DFT results

[r²SCAN] tetragonal Ti2Ir5Ga(201) in P4/mmm: E_vac − E_F = 5.04 eV
[r2SCAN+rVV10] cubic Sc6Al2O(311) in Fm-3m: E_vac − E_F = 3.39 eV
[r²SCAN] NbW9 in P-1, (11-1) surface: E_vac − E_F = 4.08 eV
[r²SCAN] Ni4RhBe4Si in P4/m, (121) surface, no spin: E_vac − E_F = 5.09 eV
[r²SCAN] Ru4Be3Si in P4/mmm, (113) surface: E_vac − E_F = 4.68 eV
[r²SCAN] tetragonal ErTaIr6(112) in P4/mmm: E_vac − E_F = 4.62 eV
[PBEsol] cubic Ti6IrGa(100) in Pm-3: E_vac − E_F = 3.79 eV
[r²SCAN] Lu2Hf2Ti2Ga3N3 in Cmc21, (310) surface: E_vac − E_F = 3.79 eV
[r²SCAN] Y2InGe2 in P4/mbm, (201) surface: E_vac − E_F = 3.85 eV
[r²SCAN] orthorhombic Sr7In3O2(041) in Cmmm: E_vac − E_F = 2.50 eV
[r²SCAN] orthorhombic ErOsIr(001) in Imma: E_vac − E_F = 4.10 eV
[r²SCAN] cubic MgHf3N(221) in Pm-3m: E_vac − E_F = 3.80 eV
[r²SCAN] orthorhombic Ta5B6(010) in Cmmm: E_vac − E_F = 4.91 eV
[r²SCAN] cubic MgZr3O(221) in Pm-3m: E_vac − E_F = 3.70 eV
[r²SCAN] orthorhombic V5B6(081) in Cmmm: E_vac − E_F = 4.74 eV
[PBEsol] Lu2Ti4Ga3N3 in Cmcm, (310) surface: E_vac − E_F = 3.90 eV
[PBEsol] orthorhombic Zr3P(121) in Pnma: E_vac − E_F = 3.81 eV
[r²SCAN] orthorhombic Hf3P(130) in Cmcm: E_vac − E_F = 3.95 eV
[r²SCAN] cubic MgZr3N(221) in Pm-3m: E_vac − E_F = 3.68 eV
[PBEsol] Er2Ir6B in Fm-3m, (331) surface: E_vac − E_F = 4.35 eV
[r²SCAN] orthorhombic Lu2Zr4Ga3N3(110) in Cmcm: E_vac − E_F = 2.98 eV
[r²SCAN] tetragonal MgPd11P2(112) in P4/mmm: E_vac − E_F = 4.87 eV
[r²SCAN] V4N in P3121, (01-17) surface: E_vac − E_F = 4.16 eV
[r²SCAN] tetragonal MnFe4CoRh2(100) in P4/nmm: E_vac − E_F = 4.63 eV
[r²SCAN] hexagonal Zr8Te(11-20) in P-6m2: E_vac − E_F = 3.96 eV
[r²SCAN] tetragonal InSnTe2(001) in P4/mmm: E_vac − E_F = 4.46 eV
[r²SCAN] rhombohedral Ni3InSn(0001) in R-3m, NM calculation: E_vac − E_F = 4.41 eV
[LDA] orthorhombic TmNi2RuBe2(021) in Cmmm, NM calculation: E_vac − E_F = 4.40 eV
[r²SCAN] orthorhombic Cr5B6(170) in Cmmm: E_vac − E_F = 5.08 eV
[r²SCAN] orthorhombic PdInSn(001) in Fmmm: E_vac − E_F = 4.22 eV
[r2SCAN+rVV10] cubic InTe(100) in Fm-3m: E_vac − E_F = 4.45 eV
[r²SCAN] orthorhombic ThNi4Al(201) in Cmmm, NM calculation: E_vac − E_F = 3.84 eV